Simulation summary

Hf2O3Se [P-1] | r2SCAN+rVV10 | computed E_gap 0.17 eV
Cs4CuGaPo4 [I222] | HSE06 | computed E_gap 1.73 eV
ordered Hg0.5Zn0.5S [Pna21] | HSE06 | computed E_gap 1.75 eV
Zn3MnVN4 [P-421m] | r2SCAN | computed E_gap 0.00 eV